DFT results

## VMo2CrN4 (P3m1), neutral V-on-Mo antisite (site 1 of 2), 32-atom cell, from the pure elements
DFT-r2SCAN results
remark: doubtful
formation energy E_f: -2.62 eV

## InGa6AsSb6 (Cm), neutral Ga vacancy (site 2 of 6), 42-atom cell, from the pure elements
DFT-r2SCAN results
remark: doubtful
formation energy E_f: 2.75 eV